| Crystal | Space group | Functional | Remark | Result | measured |
|---|---|---|---|---|---|
| vertical SnSe₂/WSi₂N₄ heterostructure of monolayers | - | r2SCAN+rVV10 with HSE06 band edges | unreliable, as it has next to no gap | conduction band offset E_c(SnSe₂) − E_c(WSi₂N₄) -2.07 eV | - |
| SiTe₂ (10-10) on top of GaP (111)B | - | r2SCAN+rVV10 with HSE06 band edges | this method failed a lab check: a barrier's change between two metals on one substrate | Schottky barrier Φ_n 1.03 eV; Schottky barrier Φ_p 1.18 eV | - |
| HfTi3N | Pm-3m | r²SCAN | - | heat of formation -0.76 eV atom⁻¹ | - |
| CuAl₂ (211) deposited on AlSb (110) | - | r2SCAN+rVV10 | - | closest atomic contact across the interface 2.37 Å; interfacial dipole -0.175 eV | - |
| Pt (111)/baddeleyite-structured HfO₂ (001) stack | - | r2SCAN+rVV10 | this method failed a lab check: a work of adhesion's change between two substrates | work of separation (WoS) 1.40 J/m^2; min(W_sep, 2γ_metal) 1.40 J/m^2; Young–Dupré contact angle 110 deg | - |
| InGaAs (In content 62.5%)/Al₀.₃₇₅Ga₀.₆₂₅As₀.₅Sb₀.₅ interface, strained to In₀.₁₂₅Al₀.₈₇₅As (001) | - | HSE06 with spin–orbit coupling | - | conduction band offset E_c(Al₀.₃₇₅Ga₀.₆₂₅As₀.₅Sb₀.₅) − E_c(In₀.₆₂₅Ga₀.₃₇₅As) 0.894 eV; valence band offset E_v(In₀.₆₂₅Ga₀.₃₇₅As) − E_v(Al₀.₃₇₅Ga₀.₆₂₅As₀.₅Sb₀.₅) -0.247 eV; calculated band gap of In₀.₆₂₅Ga₀.₃₇₅As 0.583 eV; calculated band gap of Al₀.₃₇₅Ga₀.₆₂₅As₀.₅Sb₀.₅ 1.23 eV | - |
| P-4m2 InGaAs2(100) [zincblende (110)] on I-42d CdGeAs2(110) | - | r2SCAN+rVV10 with HSE06 band edges | - | valence band offset E_v(InGaAs₂) − E_v(CdGeAs₂) 0.0360 eV; conduction band offset E_c(InGaAs₂) − E_c(CdGeAs₂) 0.141 eV | - |
| GaAsSb (Sb content 68.75%)/In₀.₃₇₅Al₀.₅₆₂₅Ga₀.₀₆₂₅As interface, strained to In₀.₂₅Al₀.₇₅As (001) | - | HSE06 with spin–orbit coupling | - | conduction band offset E_c(In₀.₃₇₅Al₀.₅₆₂₅Ga₀.₀₆₂₅As) − E_c(GaAs₀.₃₁₂₅Sb₀.₆₈₇₅) -0.0845 eV; valence band offset E_v(GaAs₀.₃₁₂₅Sb₀.₆₈₇₅) − E_v(In₀.₃₇₅Al₀.₅₆₂₅Ga₀.₀₆₂₅As) 0.993 eV; calculated band gap of GaAs₀.₃₁₂₅Sb₀.₆₈₇₅ 0.720 eV; calculated band gap of In₀.₃₇₅Al₀.₅₆₂₅Ga₀.₀₆₂₅As 1.63 eV | - |
| bilayer CaPS3 | - | r2SCAN+rVV10 | - | interfacial normal stiffness 42.0 GPa/nm; shear stiffness K_s 9.42 GPa/nm; vdW gap between facing atomic planes 3.22 Å | - |
| Ag₂BaGeS₄ (001)/4H SiC (10-10) heterojunction | - | r2SCAN+rVV10 with HSE06 band edges | - | valence band offset E_v(Ag₂BaGeS₄) − E_v(SiC) 1.42 eV; conduction band offset E_c(Ag₂BaGeS₄) − E_c(SiC) -0.0945 eV | - |
| Pm-3m Fe4N(100) on I-42d CuAlTe2(001) | - | r2SCAN+rVV10 | - | closest atomic contact across the interface 2.45 Å; interfacial dipole -1.33 eV | - |
| Ru gate on a-HfSiO₄ | - | r²SCAN | a learned potential made the glass | Φ_m,vac (separated metal slab) 4.51 eV; rigid work of separation 1.02 J/m^2 | - |
| Al (100) deposited on Lu₂O₃ (110) | - | r2SCAN+rVV10 | - | closest atomic contact across the interface 1.86 Å; interfacial dipole 2.96 eV | - |
| HoRh (100) deposited on BAs (100), coincidence cell 2 | - | r2SCAN+rVV10 | - | closest atomic contact across the interface 2.03 Å; interfacial dipole -0.812 eV | - |
| LaNi₂ (111) on top of AlSb (100), coincidence cell 4 | - | r2SCAN+rVV10 with HSE06 band edges | this method failed a lab check: a barrier's change between two metals on one substrate | Schottky barrier Φ_n 0.907 eV; Schottky barrier Φ_p 0.647 eV | - |
| Au (100) on top of rhombohedral Al₂O₃ (0001), coincidence cell 4 | - | r2SCAN+rVV10 with HSE06 band edges | this method failed a lab check: a barrier's change between two metals on one substrate | Schottky barrier Φ_n 5.95 eV; Schottky barrier Φ_p 2.25 eV | Au on Al2O3 (amorphous): Schottky barrier for electrons 4.1 eV (ALD film on (100) Si, not crystallized, internal photoemission) |